{"compound": "(100)-oriented GdNi4As2 surface", "space_group": "P42/mnm", "system": "7.2 Å film", "method": "hybrid DFT (HSE06)", "remark": "doubtful", "vacuum work function [eV]": 4.6}
{"compound": "WPt", "space_group": "Amm2", "system": "Pd_Pt (next to 4 Pt and 8 W), 1 in 18", "method": "DFT (r2SCAN)", "D(E) averaged from about 0.4 eV below to about 0.4 eV above EF [states/eV per atom]": 0.556}
{"compound": "ScHfRuNi", "space_group": "F-43m", "system": "Au_Ru, 1 in 8", "method": "optPBE-vdW", "D(E) averaged from about 0.4 eV below to about 0.4 eV above EF [states/eV per atom]": 0.712}
{"compound": "Zn5S2SeTe2", "space_group": "R3m", "method": "HISS+SOC", "calculated VBM–CBM gap [eV]": 1.3}